First-principles data

Crystal; Case; Functional; Remark; E_t − E_V (+1/0, o-HfO2) [eV]; (+1/0) transition level below the conduction band minimum of orthorhombic HfO2 [eV]; +1/0 trap level above the valence band edge of amorphous Al2O3 [eV]; Trap depth below the conduction band of amorphous Al2O3, +1/0 transition [eV]
interstitial hydrogen close to the interface of o-HfO2(100) with amorphous Al2O3; depth 6.3 Å in o-HfO2 (from interface 2), 1 O neighbours at q = +1, 2 Hf neighbours at q = -1; hybrid DFT (HSE06); "one site in one model; a metastable level; the H stays a proton, with its electrons on the stack's own atoms; its depth differs with its charge; this method missed its lab check"; 5.69; 0.34; 5.13; 0.31